DFT results

amorphous HfO2 on amorphous In3GaZn2O8, O vacancy with added H (charge +3; 1.1 Å into the amorphous In3GaZn2O8 from the interface; nearest its centre are H at 0.0 Å, O at 1.0 Å and O at 1.7 Å) in a stack by PBEsol on HSE06 geometries (remark: atoms' shifts narrowly missed their lab check; one small model of the interface; includes a wider rearrangement of the stack; atoms move off their sites; the passivant doesn't stay bonded at the defect) -> defect-induced initial-state In 3d core-level shift for one atom 2.9 Å from the defect center 0.66 eV, defect-induced initial-state O 1s core-level shift for one atom 2.9 Å from the defect center 0.64 eV, defect-induced initial-state Hf 4f core-level shift for one atom 2.9 Å from the defect center 0.74 eV, defect-induced initial-state O 1s core-level shift for one atom 3.0 Å from the defect center 0.65 eV, defect-induced initial-state O 1s core-level shift for one atom 3.2 Å from the defect center 1.14 eV, defect-induced initial-state O 1s core-level shift for one atom 3.3 Å from the defect center 0.45 eV